Calculated properties

## gaseous SbMe2(NCO)⁺, doublet, cation of: (isocyanato)dimethylantimony
ωB97X-D3(BJ) results
Sb–C interatomic distance (central atom to ligand): 2.107 Å
R_Sb–N: 1.951 Å
C–Sb–C angle: 112 degrees
smallest C–Sb–N bond angle: 101 degrees
maximum C-Sb-N angle: 105 degrees